With r2SCAN+D3(BJ), we obtain for a neutral missing Sn atom (site 3 of 3) in Sn5CdO6 in #25 (pure-element reservoirs, 24-atom supercell) a defect formation energy of 2.53 eV. Calculations on neutral Si on the Mg site (next to 8 Li, 2 Mg and 4 Si) in MgLi2Si in #215 (pure-element reservoirs, 32-atom supercell) with r2SCAN meta-GGA (remark: doubtful: it includes the strain energy of another functional's geometry) yield a defect formation energy of 1.84 eV. Calculations on a neutral missing Te atom in W2Se3Te in #156 (pure-element reservoirs, 24-atom supercell) with SCAN (remark: doubtful: it includes the strain energy of another functional's geometry) yield a defect formation energy of 2.13 eV. Calculations on a neutral Y vacancy in YMgBiSb in P4/nmm (32-atom cell, from the pure elements) with MACE-MPA-0 (machine-learned potential) yield a defect formation energy of 1.59 eV. Calculations on a neutral missing O atom (next to 2 Ge and 1 Sn) in SnGeO4 in #65 (pure-element reservoirs, 24-atom supercell) with RPBE (remark: doubtful: it includes the strain energy of another functional's geometry) yield a defect formation energy of 2.83 eV. With DFT (PBEsol), we obtain for a neutral Al interstitial in AgCd2AlTe4 in Pmm2 (32-atom cell, from the pure elements) a defect formation energy of 1.48 eV. With optB88-vdW, we obtain for a neutral missing O atom (site 2 of 5) in Zn4MgO5 in #160 (pure-element reservoirs, 30-atom supercell) (remark: doubtful: it includes the strain energy of another functional's geometry) a defect formation energy of 5.87 eV. Calculations on the neutral F interstitial in lonsdaleite (C) in #194 (pure-element reservoirs, 72-atom supercell) with r2SCAN+rVV10 (remark: doubtful: it includes the strain energy of another functional's geometry) yield a defect formation energy of 12.03 eV. With PET-OMat-S (machine-learned potential), we obtain for a neutral missing Co atom (site 2 of 3) in NiCo5Fe6 in #47 (pure-element reservoirs, 24-atom supercell) a defect formation energy of 1.47 eV. With PW91, we obtain for a neutral missing Sn atom in SnZnO3 in #155 (pure-element reservoirs, 40-atom supercell) (remark: doubtful: it includes the strain energy of another functional's geometry) a defect formation energy of 9.21 eV. Calculations on a neutral missing Te atom (3-fold site) in Ga2Te5 in #87 (Te-rich limit, 28-atom supercell) with r2SCAN meta-GGA yield a defect formation energy of 2.22 eV. With DFT (PBEsol), we obtain for neutral Ga on the In site (site 1 of 2) in Ga3In2N5 in #160 (pure-element reservoirs, 30-atom supercell) a defect formation energy of -1.48 eV. Calculations on a neutral missing N atom in ZrNbCN in #123 (pure-element reservoirs, 32-atom supercell) with DFT (PBEsol) yield a defect formation energy of 3.14 eV. Calculations on a neutral missing In atom (next to 3 As and 1 Sb) in Al3In2As4Sb in #160 (pure-element reservoirs, 30-atom supercell) with DFT (PBE) (remark: doubtful: it includes the strain energy of another functional's geometry) yield a defect formation energy of 2.38 eV. With PET-OMat-S (machine-learned potential), we obtain for a neutral Cu vacancy (site 4 of 4) in InCu7O4 in P2/m (24-atom cell, from the pure elements) a defect formation energy of -0.13 eV. With WC, we obtain for a neutral missing Cu atom (next to 8 Al and 2 Cu) in Al8Cu3Rh in #5 (pure-element reservoirs, 36-atom supercell) (remark: doubtful: it includes the strain energy of another functional's geometry) a defect formation energy of 1.25 eV.